compound & symmetry & system & functional & remark & result \\
\hline
AlN(10-10) with one NH2 on each surface Al atom and one H on each surface N atom & - & Si atom (in C3H9Si; bonded to 3 C, and to N of the surface) of the adsorbed product of the step N-H* + SiMe3(NMe2) → N-SiMe3* + HNMe2, at a coverage of 1.08/nm² & HSE06 ΔSCF on r2SCAN+rVV10 geometries & its lab check passed, but had no case like this; the product may have lower forms & Si 2p3/2 BE (vs. E_vac of the adsorbate-free surface, one-point calibration to experiment) 104.68 eV \\
bixbyite yttria & - & complex of interstitial O and interstitial O, ground-state configuration in each charge state & r²SCAN & not checked against measurements & relaxation volume of the defect with charge 0 14.5 Å^3; lower bound over defect orientations of the formation energy change per unit tensile biaxial strain in the (001) plane, defect charge 0 -164 meV/%; largest (most positive or least negative) strain derivative of the formation energy among defect orientations, (001) biaxial tension, q = 0 -120 meV/%; minimum ∂E_form/∂ε over orientations, uniaxial tension along [110] with lateral relaxation, charge state 0 -131 meV/%; maximum ∂E_form/∂ε over orientations, uniaxial tension along [110] with lateral relaxation, charge state 0 1 meV/% \\
intermediate minimum on the potential energy surface for the gas-phase ligand exchange SiBr4 + AlH(CH3)2 → SiHBr3 + Al(CH3)2Br & - & singlet, with both the reactant and the product bonds & ωB97M-V//ωB97X-D3(BJ) & not checked against measurements & enthalpy relative to the separated reactants at 298 K -9.2 kJ mol⁻¹ \\
NbN & P-6m2 & interstitial H, most stable site, H next to 3 Nb and 6 N, H taken from H2 gas & r2SCAN+rVV10 on rescaled r2SCAN geometries & not checked against measurements & solution energy without ZPE correction 0.60 eV; ΔE_sol (with r2SCAN ZPE correction) 0.76 eV \\
SrNi3Ge2 & P6_3/mmc & r2SCAN-relaxed structure & r2SCAN + Boltzmann transport with a constant relaxation time & this method missed its lab check on Hall coefficients for a constant mean free path; so anisotropic that a polycrystal's value can lie far from the mean & initial slope dρ_H/dB of the ordinary Hall resistivity for B ∥ a at 295 K (negative if electron-like) 2.80 ×10⁻¹⁰ m³/C; ordinary weak-field Hall coefficient at 295 K with the field along the c axis (negative for electron-like carriers) 1.10 ×10⁻¹⁰ m³/C; low-field ordinary Hall constant at 295 K, averaged over field directions (positive if hole-like) 2.23 ×10⁻¹⁰ m³/C \\
interstitial O2 in a-InGaZnO with In:Ga:Zn = 2:3:1 & - & at a void-edge site hosting molecular O2 (S = 1) at q = 0, neither O coordinated to a metal, EF = EC, O2 gas reference & r²SCAN & a learned potential made the glass; not checked against measurements, and a related check on crystals missed; without dispersion; one site in one model; includes a lasting rearrangement of the glass & defect formation energy, q = -2 -0.48 eV \\
a free-standing (010) film of 5 cation layers cut from monoclinic (P21/c) ZrO2 & - & bare & r2SCAN+rVV10 & not checked against measurements; it may have no barrier to the lower form; only metastable & average bond length of 2-fold coordinated O at the surface with the lower vacuum level 1.98 Å; Bader charge averaged over O sites bound to 2 cations on the face of lower vacuum level -1.22 e; average bond length of 3-fold coordinated O at the surface with the lower vacuum level 2.19 Å; Bader charge averaged over O sites bound to 3 cations on the face of lower vacuum level -1.37 e \\
unsupported 4-cation-layer slab model of the rutile (P42/mnm) TiO2 (110) surface & - & 2 by 1 cell, each surface having taken up 2 HCl for every 38 Å² & r2SCAN+rVV10 & not checked against measurements & mean Bader charge of the cations in cation layer 1, counted inward from the surface and averaged over the two faces 2.32 e; mean Bader charge of the cations in cation layer 2, counted inward from the surface and averaged over the two faces 2.36 e \\
pair of identically oriented InSe monolayers undergoing interlayer slip from AbbA BccB to AbbA CaaC stacking & - & site order: bottom to top, uppercase = anion & DFT-LDA & the same calculation in r2SCAN+rVV10 missed its lab check & shear DW width (FK model) 3.26 nm \\
stepped W(110) surface with a single Rh adatom at a close-packed step & - & - & RPBE & the same calculation in r2SCAN+rVV10 missed its lab check on metal adatoms & adsorption energy at the step foot, relative to the free atom (negative = bound) -5.828 eV \\
zinc-blende Ge0.5Si0.5 & F-43m & assuming an ordered atomic arrangement & r2SCAN + Boltzmann transport (3- and 4-phonon scattering) & not checked against measurements; the real, disordered material conducts heat much less well & phonon thermal conductivity of the isotopically pure crystal at 300 K 195 W/(m·K) \\
substitutional O on the Se sublattice next to an adjacent V_Se in the same Se sublayer of unsupported monolayer 2H-MoSe2 & - & - & rev-vdW-DF2 & such values missed their lab check & ε(0/−) − Ev 1.33 eV; Ec − ε(0/−) 0.16 eV; CTL (0/-1) w.r.t. vacuum -4.20 eV \\
amorphous In-Zn oxide (In:Zn = 1:1) & - & O atom (bonded to 2 In and 2 Zn at 1.97 to 2.18 Å), defect-free, quenched sample 1 & LAK on r2SCAN geometries & such values missed their lab check; a learned potential made the glass & NQCC C_Q for ¹⁷O -1.31 MHz \\
an isolated pair of neutral Mo and Os atoms & - & lowest electronic state found, spin-unrestricted & scalar-relativistic r2SCAN & - & excess of α over β electrons at an interatomic distance of 1.1 Å 2; excess of α over β electrons at an interatomic distance of 1.3 Å 2; excess of α over β electrons at an interatomic distance of 1.4 Å 2; excess of α over β electrons at an interatomic distance of 1.5 Å 2; excess of α over β electrons at an interatomic distance of 1.6 Å 2; excess of α over β electrons at an interatomic distance of 1.8 Å 2 \\
reaction Mo(CH2CHCH2)Cp(CO)2* → MoCp(CO)2* + CH2CHCH2* on Mo(110) precovered with 4.6 H per nm² & - & 1.75 nm² surface supercell & harmonic transition-state theory on RPBE//rev-vdW-DF2 & a bond is so stretched that an adsorbate may be little more than its pieces; an adsorbed state may be short-lived; only an estimate, as no saddle converged; may be too fast, as any rise to the separated fragments isn't counted & log₁₀ of the forward rate constant kf (s⁻¹) at 200 °C 11.3; log₁₀ of the forward rate constant kf (s⁻¹) at 300 °C 11.5; log₁₀ of the forward rate constant kf (s⁻¹) at 400 °C 11.7 \\
bare Ru(0001) surface & - & reaction HfCp(NMe2)3 → C11H22HfN3* + H* (by C-H scission; HfCp(NMe2)3 = (cyclopentadienyl)tris(dimethylamido)hafnium) at a full inhibitor layer of bis(dimethylamino)dimethylsilane (bound by SiMe2(NMe2)2 → SiC6H17N2* + ½ H2; 1.9 per nm²), 1.57 nm² surface unit cell & r2SCAN+rVV10 & an unconfirmed saddle; the inhibitors move aside, over an unknown barrier & net Bader charge of the reacting C atom at the TS 0.27 e; net Bader charge of the reacting H atom at the TS -0.09 e \\